{"compound": "B1 lead selenide", "system": "phosphorus interstitial defect", "method": "DD-RSH-CAM", "remark": "a lower state may be missing; spin-orbit coupling matters here, and is left out; this method missed its lab check", "E(0/-1) - E_VBM [eV]": 0.18, "E_CBM - E(0/-1) [eV]": 0.35}
{"compound": "gaseous LiBr", "system": "name: lithium bromide", "method": "binary-encounter-Bethe (BEB) theory on Hartree-Fock orbitals with an ωB97M-V threshold", "remark": "this method missed its lab check", "maximum total electron-impact ionization cross section [Å²]": 7.51}
{"compound": "OH-terminated m-ZrO2(-111) (4.5 bridging OH nm⁻²)", "system": "W atom (bonded to 6 F, and to 2 O of the surface) of intact adsorbed WF6, areal coverage of 0.75 per square nanometer", "method": "r2SCAN+rVV10", "remark": "a bond of the surface opens", "distance from W to its nearest bonded F neighbour [Å]": 1.85, "maximum bond distance r_max(W–F) [Å]": 2.13, "closest W–O contact distance to the surface [Å]": 1.96, "maximum W–O bond distance to the substrate [Å]": 2.03, "height above the topmost non-hydrogen atom of the adsorbate-free surface [Å]": 1.1}
{"compound": "cleavage of the Ga–O bond by H2O2 (O–O bond retained) in water for the Ga(OH)F(H2O)-OGa(OH)2(H2O) cluster model of Ga2O3", "system": "3 additional explicit water molecules, 1 M etchant, pathway in which the metal first binds the incoming group", "method": "PBE0-D3(BJ)/SMD//B3LYP-D4", "remark": "this method missed its lab check; the change with temperature is unreliable; the metal has fewer neighbors than in many solids, so may react far more easily than its film; the metal may hold too few waters; ωB97M-V's barriers on metals are below measured ones; forms with a further bridge, which can be much lower, were left out", "log10 of the pseudo-first-order Eyring rate constant per bond in s⁻¹ at 80 °C and 1 mol/L etchant": 7.1}
{"compound": "reaction Cu(Cp)* → Cu* + (Cp)* on Al/Cu-terminated η2-CuAl(001) (axes b < c < a)", "method": "harmonic transition-state theory on r2SCAN+rVV10//rev-vdW-DF2", "remark": "the same calculation in rev-vdW-DF2 missed its lab check on barriers", "log10(kf/s⁻¹) at 200 °C": 4.2, "log10(kf/s⁻¹) at 300 °C": 5.5, "log10(kf/s⁻¹) at 400 °C": 6.5, "common logarithm of the rate constant of the back reaction in s⁻¹ per site, at 300 °C and unit coverages": 9.9}
{"compound": "a rearranged form of fluorinated monoclinic HfO2(-111), with F, after adsorbing 1.5 HF per nm²", "system": "1.31 nm² cell", "method": "r2SCAN+rVV10", "remark": "a rebuilt layer, which a real surface needn't reach; from a provisional projection", "ICOHP(H-O), mean for added H bonded to 1 O [eV]": -8.99, "mean ICOBI per H–O bond, added H with 1 O neighbours": 0.73}
{"compound": "Ru/o-ZrO2/Ru stack in short circuit ((111)-oriented Pca2_1 film, (0001)-oriented metal)", "system": "6 cation planes thick, hcp Ru strained to fit the film, abrupt single-domain model, polarization counted from cubic fluorite, with 1/2 O added for each outermost cation at its top interface, at the top electrode", "method": "PBEsol with a finer k-mesh on r2SCAN+rVV10 geometries", "remark": "the same calculation in r2SCAN+rVV10 missed its lab check; includes any change in the interface's bonding", "electron barrier change ΔΦn upon polarization switching (away from the electrode minus toward it) [eV]": -0.10}
{"compound": "amorphous In2O3", "system": "H on metal at interstitial H (charge -1)", "method": "LAK on r2SCAN geometries", "remark": "such values missed their lab check, which had only other elements; a learned potential made the glass; some sites aren't minima in HSE06; some sites include a lasting rearrangement of the glass; most sites probably have a lower form", "average absolute value of C_Q(²H) across 28 sites [MHz]": 0.051, "²H C_Q magnitude (min. of 28 sites) [MHz]": 0.020, "maximum magnitude of the ²H quadrupolar coupling constant C_Q over 28 sites [MHz]": 0.087, "1σ scatter of absolute ²H C_Q values over 28 sites [MHz]": 0.017, "average of abs(C_Q) for hydrogen-2 over the 3 sites where it is bound to 1 In [MHz]": 0.047, "average of abs(C_Q) for hydrogen-2 over the 22 sites where it is bound to 2 In [MHz]": 0.054}
{"compound": "amorphous ternary oxide containing indium and gallium in a mole ratio of 1 to 5", "system": "O atom (bonded to 1 In and 2 Ga at 1.84 to 2.33 Å), quenched structure 3, no defects", "method": "r2SCAN with semicore states", "remark": "such values missed their lab check; a learned potential made the glass", "nuclear quadrupole coupling constant C_Q of ¹⁷O [MHz]": 5.46}
{"compound": "amorphous ternary oxide containing gallium and zinc in a mole ratio of 1 to 1", "system": "Ga atom (bonded to 5 O; 2.64 Å from the defect) at an O vacancy holding one H (charge -1; as H on metal; the missing O was bonded to 2 Ga and 1 Zn; nearest metals Ga at 1.2 Å, Ga at 1.7 Å, Zn at 2.7 Å, Ga at 3.5 Å and Zn at 3.6 Å)", "method": "r²SCAN", "remark": "such values missed their lab check; a learned potential made the glass; metals trap two of the electrons", "C_Q(⁷¹Ga) [MHz]": -22.4, "quadrupolar asymmetry": 0.61}
{"compound": "Ge(100)-(2×1) with one OH and one H coadsorbed on each dimer in a non-alternating arrangement along the row", "system": "surface Ge atom (bonded to 3 Ge, and to Cl of the adsorbate; 1.7 Å below the adsorbate-free surface's top heavy atom) beside reacted HfCl4 (split into Cl3HHfO (with OH from the slab, on O) and Cl (on Ge)), areal coverage of 0.78 per square nanometer", "method": "PBEsol ΔSCF on r2SCAN+rVV10 geometries", "remark": "its lab check passed, but had no case like this; a 3p hole stands in for the 3d one; other products may be lower", "EB(Ge 3d5/2) (adsorbate-free surface E_vac = 0, calibrated to one experimental line) [eV]": 34.45, "Ge 3d5/2 binding energy shift relative to the substrate peak [eV]": 0.58}
{"compound": "O vacancy plus added NH near the interface between amorphous Al2O3 and the amorphous In3GaZn2O8 beneath it", "system": "distance from interface 1 into the amorphous In3GaZn2O8: 0.4 Å", "method": "HISS", "remark": "one site in one model; shallow levels aren't counted; the passivant doesn't stay bonded at the defect; includes a wider rearrangement of the stack; a more oxidized form may be more stable", "thermodynamically stable charge state with EF at the valence band maximum of amorphous In3GaZn2O8 [e]": 6}
{"compound": "BaTiO3 in the perovskite structure with 1 Y and 1 Al substituting for Ba and Ti, respectively, per 8 f.u.", "system": "single SQS, zero stress, space group Cm, pseudocubic a ≤ b ≤ c", "method": "LDA", "remark": "not checked against measurements; includes local shifts around the defects", "mean Ti polar displacement ⟨ua⟩ [Å]": 0.019, "avg. Ti polar shift ∥ b [Å]": 0.019, "average Ti polar off-centering along c [Å]": 0.101}
{"compound": "thermal ALD of CuAl2 on Al-terminated θ-CuAl2(001) from [CuI]3, then Al(CH3)3, then H2", "system": "doses: 10 Pa for 2 s then 100 Pa for 10 s then 100 Pa for 10 s, with 5 s purges", "method": "a mean-field microkinetic model on r2SCAN+rVV10//rev-vdW-DF2 (worse than guessing on published processes)", "remark": "this model missed its lab check; growth may be false or begin too cold, as the functionals may put it too far downhill; growth from the precursor alone may be false; saturation is unsure, as dense layers rebuild the surface; no growth of CuAl2, with solid C favoured; not yet steady; a gap in growth may be false, as a full layer can jam in the model", "net per-cycle Al growth at 200 °C [atoms/nm²]": 0.022, "net per-cycle Cu growth at 200 °C [atoms/nm²]": 0.048}
{"compound": "gallium nitride (GaN)", "system": "silicon on the nitrogen site, charge state 0, 1 unpaired electron, defect density 1e20 cm⁻³, isotropic average", "method": "PBEsol (partly with r2SCAN force constants) + T-matrix and Boltzmann transport", "remark": "the same calculation in r2SCAN missed its lab check; leaves out scattering by the defect's spin or reorientation; the change in the bonds probably reaches beyond the atoms calculated; from a small supercell, whose images affect the defect strongly", "κ_lat at 300 K with boundary scattering (L = 20 nm) [W/m·K]": 14.2, "κ_lat at 300 K with boundary scattering (L = 100 nm) [W/m·K]": 28.0, "κ_lat at 300 K with boundary scattering (L = 1000 nm) [W/m·K]": 46.3}
{"compound": "S-segregated Cu(111)/Mo(110) coincidence interface", "system": "one solute atom per 1.11 nm², with Mo strained 0.3% and -1.7% to fit a 10:8 surface-cell match at 5.3° rotation", "method": "GGA-PBEsol", "remark": "not checked against measurements; an idealized interface, with no sites tried inside the Mo", "E_seg at the most favorable segregation site, relative to a substitutional site in bulk Cu (negative if bound) [eV]": -0.70}
{"compound": "amorphous indium gallium zinc oxide with an atomic ratio of In:Ga:Zn = 3:2:1", "system": "O atom (bonded to 1 Ga and 2 Zn; 3.07 Å from the defect) at an O vacancy with one H 2.8 Å away (charge -1; as H on metal; the missing O was bonded to 4 In; the metals nearest to the vacant site are In at 1.7 Å, In at 2.0 Å, In at 2.2 Å, In at 2.4 Å and Ga at 3.4 Å)", "method": "LAK on r2SCAN geometries", "remark": "such values missed their lab check; a learned potential made the glass; it may ionize in a larger cell; metals trap two of the electrons, and in HSE06 such forms are almost never as stable as charge +1", "nuclear quadrupole coupling constant C_Q of ¹⁷O [MHz]": 4.55}
{"compound": "gaseous IrClBr2", "system": "name: dibromochloroiridium", "method": "G0W0@ωB97X-D3(BJ)//ωB97X-D3(BJ)", "remark": "not checked against measurements", "vertical ionization energy from occupied level 7 (counted from the HOMO, degenerate levels as one) [eV]": 11.1, "vertical ionization energy from occupied level 8 (counted from the HOMO, degenerate levels as one) [eV]": 11.5, "vertical ionization energy from occupied level 9 (counted from the HOMO, degenerate levels as one) [eV]": 11.8, "vertical ionization energy from occupied level 10 (counted from the HOMO, degenerate levels as one) [eV]": 12.0, "vertical ionization energy from occupied level 11 (counted from the HOMO, degenerate levels as one) [eV]": 12.2, "vertical ionization energy from occupied level 12 (counted from the HOMO, degenerate levels as one) [eV]": 12.4}
{"compound": "elementary step SiN(CH3)2* + H* → HN(CH3)2* + Si* on CoSi2(110) with mixed Co/Si termination", "method": "rev-vdW-DF2", "remark": "this method missed its lab check; the saddle is only one stage's, and another may be higher; DFT didn't follow the whole path", "E_act vs. separately adsorbed reactants [eV]": 1.19}
{"compound": "AlAs (F-43m) with O on 1.56% of the As sites (3.4×10²⁰ cm⁻³)", "system": "periodic array of neutral dopants, at the undoped r2SCAN lattice, site symmetry 3m, no spin-orbit coupling", "method": "LAK on r2SCAN geometries", "remark": "not checked against measurements", "O contribution to the conduction band minimum [%]": 0.4, "energy of the minority-spin conduction band edge relative to the majority-spin edge [eV]": 0.025}
{"compound": "aluminum nitride (AlN)", "system": "hafnium on the aluminum site complexed with zinc on the aluminum site, charge -1, spin 1/2, about Cs symmetry, nucleus: Hf with 5 N at 2.04 to 2.90 Å, part of the defect and with the most spin", "method": "HSE", "integrated spin magnetization in the atom's Voronoi volume [electrons]": 0.326, "Ns↑ − Ns↓ in the atom's PAW sphere [electrons]": 0.004, "integrated p spin density inside the atomic PAW sphere [electrons]": 0.014, "integrated d spin density inside the atomic PAW sphere [electrons]": 0.196}
{"compound": "V_As near the interface of coherently strained In0.5Ga0.5As on InP(001)", "system": "3.7 Å into the In0.5Ga0.5As from interface 1, at a site bonded to 2 Ga + 2 In, Fermi level at the VBM of In0.5Ga0.5As, against grey As", "method": "HISS", "remark": "one site in one model; the defect moves or rebonds away from this site; not converged with the cell's size; not checked against measurements", "ΔEf, charge state -3 [eV]": 6.86}
{"compound": "gallium arsenide (GaAs)", "system": "tungsten on the gallium site, ground-state configuration in each charge state", "method": "HSE", "remark": "a charge isn't stable at this strain", "shift of the defect formation energy on +1.5% hydrostatic volume change, q = -1, Fermi level pinned at the valence band maximum [meV]": -18, "strain-induced change in formation energy of the defect in charge state -1 with the Fermi level at the valence band maximum, most favourable orientation, (001) biaxial strain of +2% [meV]": -172, "change in defect formation energy at -1% strain under uniaxial stress along [110] for charge state -1, most favorable orientation, Fermi level at the VBM [meV]": -54, "change in defect formation energy at +1% strain under uniaxial stress along [110] for charge state -1, most favorable orientation, Fermi level at the VBM [meV]": -42}
{"compound": "reaction NiCp(NO)* → Ni(cyclo[CCHCHCHCH])(NO)* + H* on Al/Ni-terminated NiAl(110) precovered with 10.7 H per nm²", "system": "surface cell area 0.94 nm²", "method": "harmonic transition-state theory on optB88-vdW//rev-vdW-DF2", "remark": "the same calculation in rev-vdW-DF2 missed its lab check on clean surfaces' barriers; the barrier may be too high, as the path starts above the reactants' lowest state; the layer rearranges into a higher form than its reference, and a lower one may exist; may be too fast, as any rise to the separated fragments isn't counted", "common logarithm of the reaction probability per surface collision from the gas phase at 300 °C, layer blocking not included": -7.2}
{"compound": "titanium disilicide (TiSi2)", "space_group": "Cmcm", "system": "solute Au atoms, chemical potentials bounded by the elemental phases or spontaneous vacancy formation, competing compounds not considered", "method": "RPBE on r2SCAN geometries", "remark": "not checked against measurements", "Q_int (equilibrium, Ti-rich, from the most stable site) [eV]": 5.57, "Q_int (equilibrium, Si-rich, from the most stable site) [eV]": 4.88}
{"compound": "H-covered Si(001)-2×1", "system": "band of the Si-B stretch of BH2 bonded to two Si (the lower in wavenumber of 2 such; one mode per cell) at the reacting site after the step BH3(g) + H* → BH2* + H2(g) (at a surface Si atom), 2.4 nm² cell", "method": "rev-vdW-DF2", "remark": "not checked against measurements; other bonds also changed, which the equation doesn't show; the product may have lower forms", "infrared intensity per cell for polarization perpendicular to the surface [km/mol]": 0.7}
{"compound": "BN", "space_group": "P63mc", "system": "wurtzite structure, in tension along [10-10], other stresses relaxed", "method": "r²SCAN", "d(B–N) of the most stretched bond at tensile strain ε = 0% [Å]": 1.561, "d(B–N) of the most stretched bond at tensile strain ε = 1% [Å]": 1.573, "d(B–N) of the most stretched bond at tensile strain ε = 2.5% [Å]": 1.593, "d(B–N) of the most stretched bond at tensile strain ε = 5% [Å]": 1.632, "d(B–N) of the most stretched bond at tensile strain ε = 7.5% [Å]": 1.677, "d(B–N) of the most stretched bond at tensile strain ε = 8.8% [Å]": 1.709}
{"compound": "Al2O3 on Al0.25Ga0.75N(0001)", "system": "Ga atom (bonded to 3 N at 1.87 to 1.88 Å; 2.4 Å from the defect's centre; 3.3 Å into the Al0.25Ga0.75N from the interface at the Ga face (0001) of Al0.25Ga0.75N) at an N vacancy (charge +3; 4.0 Å into the Al0.25Ga0.75N from the interface at the Ga face (0001) of Al0.25Ga0.75N) in a stack", "method": "r2SCAN ΔSCF on HSE06 geometries", "remark": "atoms' shifts narrowly missed their lab check; one small model of the interface; the glass has partly ordered", "Ga 2p core-level shift relative to the mean binding energy inside defect-free Al0.25Ga0.75N [eV]": 2.01}
{"compound": "amorphous ternary oxide containing indium and gallium in a mole ratio of 3 to 1", "system": "O atom (bonded to 2 In and 1 Ga; to 2 In and 2 Ga without the defect; 1.54 Å from the defect) at interstitial H (charge -1; as a hydroxyl; nearest metals Ga at 2.3 Å, In at 2.4 Å, Ga at 2.6 Å, In at 2.6 Å and In at 3.4 Å)", "method": "r²SCAN", "remark": "not checked against measurements; a learned potential made the glass; it may ionize in a larger cell; metals trap two of the electrons, and in HSE06 such forms are almost never as stable as charge +1; without the cell's charged background, about 0.2 eV higher per unit of positive charge; with the core hole its sign may differ", "O 1s binding energy shift without final-state effects, relative to the O average in the defect-free film [eV]": -0.38, "initial-state chemical shift of the O 1s XPS binding energy from the same atom's defect-free value [eV]": -0.16}
{"compound": "amorphous TiSi2O6", "system": "one NH3 molecule, at one cell's bottleneck, in a ring of 3 Ti, 3 Si and 6 O atoms, centred 1.84 Å from the nearest atom of the undisturbed glass, closest contact H to O 2.00 Å, at the transition state", "method": "r2SCAN+rVV10", "remark": "a learned potential made the glass", "7th highest harmonic vibrational wavenumber of the guest in the rigid glass [cm^-1]": 660, "8th highest harmonic vibrational wavenumber of the guest in the rigid glass [cm^-1]": 610, "9th highest harmonic vibrational wavenumber of the guest in the rigid glass [cm^-1]": 460, "10th highest harmonic vibrational wavenumber of the guest in the rigid glass [cm^-1]": 380, "11th highest harmonic vibrational wavenumber of the guest in the rigid glass [cm^-1]": 160}
{"compound": "HZO (HfZrO4)", "space_group": "Pc", "system": "yttrium on the zirconium site complexed with a hydrogen interstitial defect, total spin moment of 1 μB in the -1 charge state and 0 μB in the -2 charge state, with a metastable structure in the -2 charge state", "method": "r²SCAN", "remark": "one charge is never the lowest (negative U); the host also self-traps holes; such energies were too low in their lab check", "vertical PL energy, valence band hole captured by the defect at q = -2 [eV]": 0.26}
{"compound": "Ir(111), with a quarter layer of O in fcc hollows (2×2)", "system": "Cl atom (in Cl4Nb; bonded to Nb, and to Ir of the surface; Cl-Nb 2.52 Å, Cl-surface Ir 2.42 Å; one of 2 alike) of reacted NbCl5 (split into Cl4Nb (on Ir and O) and Cl (on Ir)), coverage 0.98 per nm²", "method": "r2SCAN on r2SCAN+rVV10 geometries", "remark": "other products may be lower", "initial-state Bader charge of Cl (no core hole) [e]": -0.46, "QTAIM charge of Cl in the presence of the core hole, including the hole's charge [e]": 0.02, "change in adsorbate Bader electron population from the ground state to the core-hole state (overestimates electron transfer)": 0.69, "CLS_max − CLS_min for Cl 2p3/2 over like atoms (initial state) [eV]": 0.14}